Ca₂CuTaO₆ (P2₁/m, monoclinic) was studied in r2SCAN meta-GGA, where its average Ca Bader charge equals 1.61 e, its average Cu Bader charge equals 1.32 e, its average Ta Bader charge equals 2.98 e and its average O Bader charge equals -1.25 e. Within r2SCAN+rVV10, Tl₂BaS₂ (R3̄m, rhombohedral) is found to have an average volume per atom of 30.9 Å³/atom.